DFT results

self-trapped-hole peroxide state (q = +2) in low-density amorphous InGaZnO₄ (ρ = 4.75 g/cm³), E_F at the conduction band minimum, pristine-film reference, on atoms within a few Å of an O site with states at the VBM (original first shell: 2 Zn at 1.85 and 1.91 Å, 1 In at 2.08 Å) | DD-PBE0 (remark: a learned potential made the glass; not checked against measurements, and a related check on crystals missed; one site in one model; includes a lasting rearrangement of the glass) | formation energy in charge state +2: 5.42 eV
4H-SiC (space group P6₃mc, hexagonal), Ga_C, 4H phase, h site of the C sublattice, +1 charge state, spin moment 2 μ_B | r²SCAN + T-matrix (remark: not checked against measurements; the defect's scattering is probably a little low; a weak resonance can come from the cell's size; leaves out scattering by the defect's spin or reorientation) | resonant frequency of phonon–defect scattering: 4.2 THz
SiMe3Cl adsorbed on bare β-Si3N4(0001), undissociated, 0.67 molecules/nm² | ωB97M-V//r²SCAN+rVV10 (remark: not checked against measurements; the surface is metastable, as it has a lower form; at best metastable, as a reacted form is lower in r2SCAN+rVV10) | E_ads (negative for stable adsorption): -1.36 eV
BBB surface species on a CoSi₂(111) slab with silicon termination | RPBE//rev-vdW-DF2 (remark: the same calculation in rev-vdW-DF2 missed its lab check; a pose that displaces a surface atom is lower) | formation energy relative to BH₃(g) and H₂(g): -0.66 eV